DFT results

## TaPd2P2 [P-3m1, #164]
SevenNet-0 (machine-learned potential) results
bulk modulus K: 189 GPa